Computed values

r2SCAN+rVV10 predicts that amorphous Hf0.51Ti0.35Zr0.14O2 (remark: a learned potential made the glass) has a density of 7.081 g/cm³, a Young's modulus of 135 GPa, a mean coordination of the cations of 6.20, a mean bond length of 2.055 Å and a formation energy of -3.57 eV/atom. r2SCAN+rVV10 predicts that amorphous Si0.57Ca0.17B0.14Mg0.12O1.64 (remark: a learned potential made the glass) has a density of 2.546 g/cm³, a Young's modulus of 66.7 GPa, a mean coordination of the cations of 4.28, a mean bond length of 1.829 Å and a formation energy of -2.99 eV/atom. r²SCAN gives amorphous Ni0.58Nb0.42 (remark: a learned potential made the glass) a density of 8.868 g/cm³, a mean coordination of 12.3, a mean bond length of 2.693 Å and a formation energy of -0.105 eV/atom. r2SCAN+rVV10 gives amorphous Si0.3Te0.34S0.36 (remark: a learned potential made the glass) a density of 3.161 g/cm³, a Young's modulus of 11.1 GPa, a mean coordination of 2.61, a mean bond length of 2.336 Å and a formation energy of -0.319 eV/atom. r2SCAN+rVV10 gives amorphous Ta0.95Ti0.05O2.475 (remark: a learned potential made the glass) a density of 7.383 g/cm³, a Young's modulus of 89.2 GPa, a mean coordination of the cations of 5.63, a mean bond length of 1.951 Å and a formation energy of -3.04 eV/atom. r2SCAN+rVV10 gives amorphous Hf0.52Si0.32La0.16O1.92 (remark: a learned potential made the glass) a density of 6.641 g/cm³, a Young's modulus of 102 GPa, a mean coordination of the cations of 5.75, a mean bond length of 2.083 Å and a formation energy of -3.49 eV/atom. r2SCAN+rVV10 gives amorphous Al0.87Ti0.13O1.565 (remark: a learned potential made the glass) a density of 3.262 g/cm³, a Young's modulus of 156 GPa, a mean coordination of the cations of 4.70, a mean bond length of 1.829 Å and a formation energy of -3.23 eV/atom. r2SCAN+rVV10 gives amorphous Ta0.78Hf0.13Ti0.09O2.39 (remark: a learned potential made the glass) a density of 7.466 g/cm³, a Young's modulus of 93.0 GPa, a mean coordination of the cations of 5.76, a mean bond length of 1.977 Å and a formation energy of -3.12 eV/atom.